DFT results

compound	space group	system	lab value	functional	result
Pd5AuGa6	Cmmm	-	-	DFT-r2SCAN	states at Fermi level with spin-orbit coupling 0.29 per eV per atom
Ga3AuPt4Ca2	P-4m2	-	-	DFT-r2SCAN	computed band gap 0.0 eV
Cr4InAgTe8	F-43m	-	-	r2SCAN+rVV10	field gradient Vzz (Ag) 0.00 ×10²¹ V/m²; field gradient Vzz (In) 0.00 ×10²¹ V/m²; field gradient Vzz (Cr) -1.19 ×10²¹ V/m²; field gradient's asymmetry (Cr) 0.00; quadrupole coupling size (Cr) 4.31 MHz; highest NQR line (Cr) 2.16 MHz
CaAg2SnSe4	I222	-	-	DFT-HSE06	computed band gap 0.8 eV
ZnW4Ta5	P4/mmm	-	-	DFT-r2SCAN	interband ε2 (0.5 eV) 71; interband ε2 (0.75 eV) 58; interband ε2 (1 eV) 42; interband ε2 (1.25 eV) 36; interband ε2 (1.5 eV) 25; interband ε2 (2 eV) 22
L21 SnPd2Yb	-	119Sn Mössbauer parameters	-	DFT-r2SCAN	isomer shift against CaSnO3 or SnO2 (Sn) 1.61 mm/s; quadrupole splitting (Sn) 0.00 mm/s
Ir4Sc4Y5	I4/m	-	-	DFT-r2SCAN	volume 23 Å³ per atom
RbNaCd2Br6	R3	-	-	r2SCAN+rVV10	formation energy -1.3 eV per atom
VBeF4	Cmcm	-	-	r2SCAN+U	hole mass (along b) 29 m_e; hole mass (along c) 48 m_e
AgMgSr2	P4/mmm	-	-	DFT-r2SCAN	colour CIELAB (L*) 75; colour CIELAB (a*) -3; colour CIELAB (b*) -10; colour CIELAB (C*) 10
NiBiCa2O6	P21/m	-	-	r2SCAN+U	elastic constant (C46) 0.0 GPa
KCe2Br7	Cmmm	-	-	r2SCAN+U	electron density of states mass 38 m_e; effective density of conduction states at 300 K 5.9e+21 per cm³; distance to the next conduction band of its spin 0.00 eV; hole density of states mass 30 m_e; effective density of valence states at 300 K 4.1e+21 per cm³; distance to the next valence band of its spin 0.00 eV
PaFr2Cl6	P-3m1	-	-	r2SCAN+rVV10	energy above hull 0.0 meV/atom; density 4.95 g/cm³; formation energy with spin-orbit coupling -2.407 eV/atom
LiPaSnS4	Imma	-	-	r2SCAN+rVV10	electrons per atom (filled shells, Pa 6d) 2.7; electrons per atom (filled shells, Pa 5f) 1.6; band centre from the valence band top (filled shells, Pa 5f) -2.12 eV; electrons per atom (filled shells, Sn 5s) 1.9; band centre from the valence band top (filled shells, Sn 5s) -4.88 eV; electrons per atom (filled shells, Sn 5p) 1.6
Pt4Pd5Fe4	I4/m	-	-	DFT-r2SCAN	states at Fermi level with spin-orbit coupling 0.49 per eV per atom
Zn(NO3)2	R-3	-	Zn(NO3)2 (Pa-3): formation enthalpy -0.55468 eV/atom (298 K)	DFT-r2SCAN	formation energy -0.6 eV per atom
CmSb5O12	R-3m	-	-	DFT-r2SCAN	electrons per atom (filled shells, Sb 5p) 1.2; band centre from the valence band top (filled shells, Sb 5p) -3.90 eV; electrons per atom (filled shells, O 2p) 5.0; band centre from the valence band top (filled shells, O 2p) -2.47 eV
InPt4Ni3	Pmma	-	-	DFT-r2SCAN	states at the Fermi level 0.66 per eV per atom
AlPd4Ca2Ge3	P-4m2	-	-	DFT-r2SCAN	electrons per atom (filled shells, Ge 4p) 3.1; band centre from the Fermi level (filled shells, Ge 4p) -3.20 eV
Sn2PdCa	P21/m	119Sn Mössbauer parameters	-	DFT-r2SCAN	mean isomer shift against CaSnO3 or SnO2 1.89 mm/s
NbCrI6	Cm	-	-	r2SCAN+U+rVV10	net magnetic moment 0.0 μB per atom
InPS4	C2/m	-	-	r2SCAN+rVV10	electrons per atom (filled shells, In 5s) 0.9; band centre from the valence band top (filled shells, In 5s) -6.13 eV; electrons per atom (filled shells, In 5p) 1.5; electrons per atom (filled shells, P 3p) 2.8; electrons per atom (filled shells, S 3p) 4.5; band centre from the valence band top (filled shells, S 3p) -2.62 eV
MnHgK2Cl6	P-1	-	-	DFT-HSE06	computed band gap 2.4 eV
Ba4Zr3TiO12	I4mm	-	-	DFT-r2SCAN	electrons per atom (filled shells, O 2p) 5.1; band centre from the valence band top (filled shells, O 2p) -1.80 eV